First-principles data

Task: estimate the DFT-PBEsol result for blue vitriol (CuSO₄·5H₂O).
Answer: net spin moment 0.05 μB per atom

Q: What does DFT-PBEsol give for Heusler Pd₂TiSn (space group Fm3̄m, #225)?
A: The net spin moment is 0.00 μB per atom.

Task: estimate the r2SCANh result for ZrCl₃ (space group P6₃/mcm, #193) (remark: in its own antiferromagnetic order).
Answer: net spin moment 0.00 μB per atom

Q: What does optB88-vdW give for orthorhombic CrAs (remark: in its own antiferromagnetic order)?
A: The net spin moment is 0.00 μB per atom.
Experimentally, CrAs (zincblende, F-43m) has a saturation moment per atom of 1.5 μB (film, 300 K, epitaxial on GaAs(001), field in plane, SQUID magnetometry).

Task: estimate the revPBE result for filled skutterudite PrRu₄P₁₂ (remark: 4f moments left out).
Answer: net spin moment 0.00 μB per atom

Task: estimate the optB88-vdW result for bcc Cs.
Answer: net spin moment 0.00 μB per atom

Q: What does DFT-r2SCAN give for CrS (space group C2/c, #15) (remark: in its own antiferromagnetic order)?
A: The net spin moment is 0.00 μB per atom.

Task: estimate the LAK result for V2GeC (space group P63/mmc).
Answer: net spin moment 0.00 μB per atom

Q: What does BEEF-vdW give for orthorhombic GdAlO₃ (remark: in its own antiferromagnetic order)?
A: The net spin moment is 0.00 μB per atom.

Q: What does vdW-DF-cx give for CoPS3 (space group C2/m)?
A: The net spin moment is 0.00 μB per atom.

Q: What does MS2 give for Co₃S₄ (space group Fd3̄m, #227) (remark: in its own antiferromagnetic order)?
A: The net spin moment is 0.00 μB per atom.

Q: What does rVV10 give for Heusler Ni₂TiSn?
A: The net spin moment is 0.00 μB per atom.